- ZrTeSe (C2/m): r²SCAN+rVV10 interband onset 0.65 eV, plasmonic quality −ε1/ε2 at 633 nm 0.06, sunlight absorbed by an opaque piece 58 %, daylight through a 10 nm film 47 %, width of hyperbolic range 0.00 eV, mean interband ε2 from 800 to 2500 nm 8.8
- AcCuO3 (Pm-3m): r²SCAN interband onset 0.72 eV, plasmonic quality −ε1/ε2 at 633 nm 0.47, sunlight absorbed by an opaque piece 51 %, daylight through a 10 nm film 56 %, mean interband ε2 from 800 to 2500 nm 23
- ScAuSi (P-6m2): r²SCAN interband onset 0.51 eV, sunlight absorbed by an opaque piece 47 %, daylight through a 10 nm film 25 %, width of hyperbolic range 0.00 eV, mean interband ε2 from 800 to 2500 nm 21
- Li2BaMg2Si2 (R-3m): r²SCAN interband onset 0.89 eV, sunlight absorbed by an opaque piece 57 %, daylight through a 10 nm film 30 %, width of hyperbolic range 0.00 eV, mean interband ε2 from 800 to 2500 nm 6.1
- V2Os3Si2 (R3m): r²SCAN interband onset 0.61 eV, sunlight absorbed by an opaque piece 45 %, daylight through a 10 nm film 12 %, width of hyperbolic range 0.00 eV, mean interband ε2 from 800 to 2500 nm 10
- GaOsO4 (I41md): r²SCAN interband onset 0.87 eV, sunlight absorbed by an opaque piece 69 %, daylight through a 10 nm film 63 %, width of hyperbolic range 0.00 eV, mean interband ε2 from 800 to 2500 nm 2.6
- Sn2TeSe3 (Pmn21): r²SCAN+rVV10 interband onset 0.51 eV, sunlight absorbed by an opaque piece 64 %, daylight through a 10 nm film 40 %, width of hyperbolic range 0.00 eV, mean interband ε2 from 800 to 2500 nm 2.6
- AgAuNb2S4 (P-3m1): r²SCAN interband onset 0.72 eV, sunlight absorbed by an opaque piece 61 %, daylight through a 10 nm film 39 %, width of hyperbolic range 0.00 eV, mean interband ε2 from 800 to 2500 nm 6.6